DFT results

When the second transition state in the aqueous cleavage of the Hf-O bond of Hf(OSiH3)2(OH)-OSiH3 (a cluster model of a silicate of Hf) by HF with H3O⁺ (3 further explicit waters, etchant at 1 mol/L, its parts already together, a path on which the metal first binds the new group; at this point: H transfer) is calculated with ωB97M-V/SMD//B3LYP-D4, the Hf-O Wiberg bond order (bond to the leaving group) is 0.45, the intrinsic atomic orbital charge on the central Hf is 1.77 e and the intrinsic atomic orbital charge on the leaving O is -0.91 e.